Calculated properties

## ordered CdSe₀.₂₅Te₀.₇₅(112̄0) slab (space group #160), 4.6 Å thick
PET-MAD-S 1.6 (machine-learned potential) results
surface energy: 0.24 J/m2